DFT results

α-cristobalite SiO₂(101) with 4.9 Q³ silanols/nm², N atom (in C12H34N4Zr; bonded to H, 2 C and Zr; donating an H bond to O) of reacted Zr(NEtMe)4 (turned into C12H34N4Zr (with H2 from the slab, on O)), adsorption density 0.61 nm⁻² by HSE06 ΔSCF on r²SCAN+rVV10 geometries (remark: its lab check passed, but had no case like this; other products may be lower) => core-level N 1s binding energy (from the vacuum level of the adsorbate-free surface, calibrated to one measured line) 405.02 eV
hydroxylated monoclinic HfO2(-111), with 2.3 terminal OH and 2.3 bridging OH per nm², N atom (bonded to 2 C and Zr, and to Hf of the surface; one of 2 alike) of intact adsorbed Zr(NMe2)4, coverage 0.76 per nm² by PBEsol ΔSCF on r²SCAN+rVV10 geometries (remark: its lab check passed, but had no case like this; at best metastable, as a reacted form is lower) => core-level N 1s binding energy (from the vacuum level of the adsorbate-free surface, calibrated to one measured line) 402.93 eV